Q: What does DFT-HSE06 give for NaCuSe (P4/nmm)?
A: The ΔEf is -0.77 eV/atom.

Q: What does DFT-PBE give for Ta7Ni (Pm-3, No. 200)?
A: The ΔEf is 0.00 eV/atom.

Task: estimate the DFT-r2SCAN result for Hf2Os3P (P63/mmc).
Answer: ΔEf -0.48 eV/atom

Task: estimate the r2SCAN+U+rVV10 result for MnO(OH)2 (Cc, No. 9).
Answer: ΔEf -1.39 eV/atom

Task: estimate the DFT-r2SCAN result for FeTa4S8 (P63/mmc, No. 194).
Answer: ΔEf -1.17 eV/atom

Q: What does DFT-PBE give for Be3SeBr4 (I212121)?
A: The ΔEf is -0.95 eV/atom.

Task: estimate the r2SCAN+rVV10 result for MgInSe2 (I-4).
Answer: ΔEf -0.85 eV/atom

Q: What does DFT-r2SCAN give for IrBeAl (Fdd2, No. 43)?
A: The ΔEf is -0.77 eV/atom.

Q: What does DFT-r2SCAN give for PbSnO3 (Imma, No. 74)?
A: The ΔEf is -1.57 eV/atom.

Task: estimate the r2SCAN+rVV10 result for NaAcTc2O6 (Cmcm).
Answer: ΔEf -2.34 eV/atom

Q: What does DFT-r2SCAN give for Cs3PO3S (P21/m, No. 11)?
A: The ΔEf is -2.11 eV/atom.

Q: What does DFT-PBE give for Os2WSi (Pnma, No. 62)?
A: The ΔEf is 0.02 eV/atom.

Task: estimate the DFT-r2SCAN result for RbInSiSe4 (I-4, No. 82).
Answer: ΔEf -0.85 eV/atom

Q: What does DFT-r2SCAN give for NaTl2VS4 (I-42m, No. 121)?
A: The ΔEf is -0.89 eV/atom.

Task: estimate the r2SCAN+rVV10 result for CsKS3 (Cmc21, No. 36).
Answer: ΔEf -0.95 eV/atom

Task: estimate the DFT-r2SCAN result for CuAcOS (P4/nmm, No. 129).
Answer: ΔEf -2.24 eV/atom